Calculations on α-lanthanum sesquisulfide (start: r²SCAN) with G₀W₀@r2SCAN yield a difference between the direct and fundamental band gaps (G0W0 from r2SCAN) of 0.00 eV.
Calculations on mercury indium sulfide thiospinel with G₀W₀@r2SCAN yield a difference between the direct and fundamental band gaps (G0W0 from r2SCAN) of 0.26 eV.
Calculations on BaAcMgTaO₆ [No. 82] (start: r²SCAN) with G₀W₀@r2SCAN yield a difference between the direct and fundamental band gaps (G0W0 from r2SCAN) of 0.00 eV.
Calculations on beta-lithium aluminum oxide with G₀W₀@r2SCAN yield a difference between the direct and fundamental band gaps (G0W0 from r2SCAN) of 0.22 eV.
With G₀W₀@r2SCAN, we obtain for K₃Au₃Bi₂ [No. 166] (start: r²SCAN) a difference between the direct and fundamental band gaps (G0W0 from r2SCAN) of 0.00 eV.